one cobalt atom on an unsupported, defect-free monolayer of 1H-WS₂, at the transition state for passing through by r²SCAN+rVV10 => deformation energy, E_def, of the 2D sheet 3.41 eV
He/graphene (single atom, free-standing sheet, C₆-ring vacancy with its 6 edge atoms replaced by O), at the transition state for passing through by r²SCAN+rVV10 => membrane deformation energy 0.00 eV, total m_spin 0.00 μB